Calculated properties

Calculations on TaNb₂N₃ in No. 10 with AM05 (remark: doubtful: it includes the strain energy of another functional's geometry) yield an enthalpy of formation of -1.1 eV atom⁻¹.